First-principles data

Task: estimate the GGA-PBE result for rhombohedral BiInO3 (space group No. 155).
Answer: length of lattice vector a 5.853 Å, c lattice constant 15.36 Å, calculated density 8.128 g cm⁻³, mean NN distance 2.253 Å and average bond length from In to its 6 closest atoms 2.248 Å